Calculated properties

Calculations on a 2D form of WMoS2Se2 (space group Pmc21, No. 26) (2-layer-thick film) with r²SCAN+D3(BJ) yield an electron affinity χ of 4.01 eV.
Calculations on the GaAl2AsSb2 (010) surface (space group Cm, No. 8) (4.2 Å thick layer) with WC (remark: doubtful: it includes the strain energy of another functional's geometry) yield a specific surface energy of 0.54 J m-2.
Calculations on Pb4CdSe2Te3 (space group Cm, No. 8) with HSEsol yield a theoretical largest spacing between adjacent energy levels near the Fermi level of 0.981 eV and a theoretical HOMO-LUMO gap of 0.981 eV.
Calculations on C substituting for O in MgLa2GeO6 (space group R-3) (16.7% C) with PBEsol yield a total spin magnetic moment of the cell of 2 μ_B and a largest single-site spin moment (m_max) of 0.990 μ_B.
Calculations on La5Tl3 (space group I4/mcm, No. 140) with r²SCAN yield an electronic density of states near the Fermi level (within about 0.4 eV) of 0.971 states/eV per atom.
With PBEsol+D3(BJ), we obtain for a neutral Cu-on-Si antisite (site 1 of 2) in CuGaSi2O6 (space group R3) (40-atom cell) a total spin magnetic moment of the cell of 3 μ_B and a largest single-site spin moment (m_max) of 0.611 μ_B.
With r²SCAN, we obtain for a neutral yttrium-site vacancy (next to 4 Bi and 2 Sb) in Y4SbBi3 (space group P2/c, No. 13) (32 atoms/cell) an electronic density of states near the Fermi level (within about 0.4 eV) of 0.298 states/eV per atom.
Calculations on Zn2ZrF8 (space group C2/m, No. 12) with LDA yield a theoretical electronic band gap of 4.53 eV.